First-principles data

| crystal | symmetry | system | method | result |
|---|---|---|---|---|
| Mg2STe | P3m1 | -1.2% biaxial strain in the (11-20) plane | DFT-PBE | lattice constant a 4.290 Å; lattice constant c 6.934 Å; density 3.092 g/cm³; mean distance to the nearest neighbour 2.541 Å; shortest distance from Te to its first shell of neighbours 2.727 Å; longest distance from Te to its first shell of neighbours 2.810 Å |
| rhombohedral ordered Ge₂.₅Si₀.₅N₄ | R-3m | - | DFT-PBEsol | lattice constant a 5.765 Å; lattice constant c 14.10 Å; density 6.180 g/cm³; mean distance to the nearest neighbour 1.907 Å |
| trigonal HfTiSe₂Te₂ | P3m1 | (0001) biaxial strain, ε = -1.5% | r²SCAN+D3(BJ) | lattice constant a 3.702 Å; lattice constant c 12.97 Å; density 6.901 g/cm³; mean distance to the nearest neighbour 2.665 Å; shortest distance from Se to its first shell of neighbours 2.543 Å; longest distance from Se to its first shell of neighbours 2.629 Å |
| orthorhombic Li₃TaAs₂Cl₂ | Fmm2 | P = 3 GPa | DFT-PBEsol | lattice constant a 7.026 Å; lattice constant b 10.63 Å; lattice constant c 7.190 Å; density 5.225 g/cm³; mean distance to the nearest neighbour 2.485 Å; mean distance from the Ta site to its 7 nearest neighbours 2.629 Å |
| orthorhombic ordered Hf₀.₅Zr₀.₅O₂ | Pban | (100) biaxial strain, ε = -1% | DFT-PBE | lattice constant a 5.128 Å; lattice constant b 5.209 Å; lattice constant c 5.057 Å; density 8.205 g/cm³; mean distance to the nearest neighbour 2.074 Å; shortest distance from Zr to its first shell of neighbours 2.079 Å |
| orthorhombic ordered Sb₂S₁.₅Te₁.₅ | Immm | P = 2 GPa | DFT (LDA) | lattice constant a 3.705 Å; lattice constant b 5.864 Å; lattice constant c 22.78 Å; density 6.483 g/cm³; mean distance to the nearest neighbour 2.801 Å; shortest distance from Sb to its first shell of neighbours 2.689 Å |
| orthorhombic CsNiBO₃ | P2₁2₁2₁ | - | PBE+U | lattice constant a 7.155 Å; lattice constant b 7.168 Å; lattice constant c 7.173 Å |
| monoclinic Cu₂Cr₆B₄O₁₇ | Cm | - | PBE+U | lattice constant a 15.39 Å; lattice constant b 6.092 Å; lattice constant c 10.95 Å; β of the conventional cell 134.7 ° |